Simulation summary

* monoclinic As₂Se₃, silicon at the arsenic position (SiAs), occupying 4e with 3 Se neighbours at an average 2.42 Å: DD-RSH-CAM (remark: a further charge may be stable; this method missed its lab check) highest stable charge 1 e, lowest stable charge -1 e
* monoclinic ZrO₂ (space group P2₁/c), tantalum at the zirconium position (TaZr): DD-RSH-CAM (remark: a lower state may be missing; a further charge may be stable; this method missed its lab check) highest stable charge 1 e, lowest stable charge -1 e
* alpha-Ga2O3 (space group R-3c), Y on Ga's site: DD-RSH-CAM (remark: the carriers may be the host's own; a charge may not be stable) highest stable charge 2 e
* diamond cubic Si (space group Fd-3m), interstitial Ag: r²SCAN with HSE06 band edges (remark: a lower state may be missing) highest stable charge 1 e, lowest stable charge 0.00 e